DFT results

[DFT (r2SCAN)] hexagonal Sc2MnFe3 (space group #194): first-neighbor distance r(Fe–Fe) = 2.44 Å, minimum Mn–Fe interatomic distance = 2.54 Å, minimum Sc–Fe interatomic distance = 2.93 Å
[DFT (r2SCAN)] hexagonal MoOs3 (space group #194): minimum Mo–Os interatomic distance = 2.70 Å, first-neighbor distance r(Os–Os) = 2.70 Å
[DFT (r2SCAN)] rhombohedral SrCu2Sn (space group #166): minimum Cu–Sn interatomic distance = 2.61 Å, minimum Sr–Cu interatomic distance = 3.04 Å
[DFT (r2SCAN)] Ag2Au2Sn (space group P4/mbm): minimum Ag–Au interatomic distance = 2.78 Å, minimum Au–Sn interatomic distance = 2.88 Å